{"formula": "ligand-transfer intermediate in the gas-phase reaction MoI₄ + AlH₃ → MoHI₃ + AlH₂I", "case": "triplet, with both the old and the new bonds, off the path", "xc": "PW6B95-D3(BJ)//ωB97X-D3(BJ)", "remark": "not checked against measurements", "enthalpy at 298 K with respect to the infinitely separated reactants [kJ/mol]": -110.5}
{"formula": "hydroxylated m-ZrO₂(1̄11), bridging OH coverage 4.5 nm⁻²", "case": "aniline adsorbed, simulation cell cross-section 1.33 nm²", "xc": "transition-state theory on r2SCAN+rVV10", "remark": "not checked against measurements; includes a rearrangement of the surface", "activation energy of non-dissociative desorption at 250 °C (Arrhenius) [eV]": 1.49, "log10 of the prefactor of molecular desorption in s⁻¹ at 250 °C": 17.7, "log10 k_des (k_des in s⁻¹) for desorption of the intact molecule at 150 °C": -0.1, "log10 k_des (k_des in s⁻¹) for desorption of the intact molecule at 250 °C": 3.3, "log10 k_des (k_des in s⁻¹) for desorption of the intact molecule at 350 °C": 5.6, "log10 k_des (k_des in s⁻¹) for desorption of the intact molecule at 450 °C": 7.3}
{"formula": "OH-terminated amorphous Al₂O₃ (7.2 OH nm⁻²)", "case": "reaction O-H* + SiMe2(nOct)(NMe2) → O-SiMe2(nOct)* + HNMe2 (SiMe2(nOct)(NMe2) = (dimethylamino)dimethyl(octyl)silane), 10 Pa gas pressure, 2.22 nm² cell", "xc": "transition-state theory on optB88-vdW//r2SCAN+rVV10", "remark": "r2SCAN+rVV10 missed its lab check on sticking probabilities; a lower path may exist; one patch of a glass that a learned potential made; the slab has a lower form", "log10(k_rev/s⁻¹) at 250 °C": -1.0, "log10 of the reaction probability at 250 °C": -3.6}
{"formula": "CH₂CC on Ni-terminated δ-Ni₂Si(100), axes b < a < c", "xc": "optB88-vdW//rev-vdW-DF2", "remark": "the same calculation in rev-vdW-DF2 missed its lab check", "formation energy ΔE_f with respect to gaseous CH₄ and H₂ [eV]": 4.33}